Computed values

Within r²SCAN+rVV10, the reaction [C2H5S]* + Mo(CO)6 → [C2H5S]Mo(CO)5* + CO at a full inhibitor layer of ethanethiol (bound by EtSH → C2H5S* + ½ H2; 5.0 per nm²) on TiN (100), bare (A = 1.78 nm² per cell) (remark: an unconfirmed saddle; other bonds change too) is found to have a Bader charge on the reacting S atom in the transition state of -0.49 e, a Bader charge on the reacting Mo atom in the transition state of 1.48 e and a Bader charge on the reacting C atom in the transition state of 1.11 e.